Computed values

formula; space group; functional; remark; B0 [GPa]
L12 Pt3Pd; -; EAM (force field); -; 284
Pb1 Pt1 S3 Se1; #12; PBEsol; -; 35
Fr1 Nb1 S3 Se1 Tl2; #8; PBEsol; -; 13
Al1 In1 Mg1 S4; #82; PET-OMAD-S (machine-learned potential); -; 33
MgLaSn; P4/nmm; PBEsol; -; 56
Cd3HgSn4Se4; P3m1; r²SCAN; -; 12
Rh1 Se1 Y1; #216; SevenNet-0 (machine-learned potential); -; 101
Mg1 O4 Sc2; #160; PET-OMat-S (machine-learned potential); -; 142
V3 Zn1; #223; r²SCAN; -; 178
Br4 K2 Te1; #139; BEEF-vdW; -; 10
CrB-type strontium monosilicide; -; PBEsol; -; 47
Ge1 Ni4 Y1; #65; MACE-MPA-0 (machine-learned potential); -; 149
Fe5 Si1; #65; PBEsol; doubtful: it relaxed to a cell whose proportions differ from the given one's by over 8%; 240
Al2 Nb1 Rh1; #123; HSE06; -; 181
Pd2AuAl; P4/mmm; r²SCAN; -; 167
Ge1 Rb2 Te4 Zn1; #121; PET-OMAD-S (machine-learned potential); -; 20
Ba1 Ga2 Lu1 Pd2; #164; PET-MAD-S 1.6 (machine-learned potential); -; 66
F1 Hg1 Rb1; #129; PBEsol+D3; doubtful: it relaxed to a cell whose proportions differ from the given one's by over 8%; 39
Au1 La2; #164; PET-OMat-S (machine-learned potential); -; 34
palladium dioxide; #164; PET-MAD-S 1.6+D3(BJ) (machine-learned potential); -; 74
Ag2 Ba1 Hf1 S3 Se1; #1; PBEsol; -; 38
Li2LaBiS4; P2/m; PBEsol; -; 46
Bi2 Cu1 In8 Ni1; #139; PBEsol; -; 54
Sn2Ge4SiC; Fmm2; PBEsol; -; 76
Ag1 As4 Ba4 Li3; #44; PET-OMat-S+D3(BJ) (machine-learned potential); -; 42
Ag2 Ge1 S4 Sr1; #23; PBEsol; -; 51
Al2 Ca1 La2; #65; PET-MAD-S 1.6 (machine-learned potential); -; 29
Cl4 K2 Na1 Rb1; #10; PBEsol; -; 19
H6 Hf2 Te3 Zr1; #8; PET-OMAD-S (machine-learned potential); -; 83
Co2 Cr1; #194; r²SCAN; -; 276
Ag1 Zn2 Zr1; #123; PBEsol; -; 109
IrCu7; Fm-3m; PBEsol; -; 193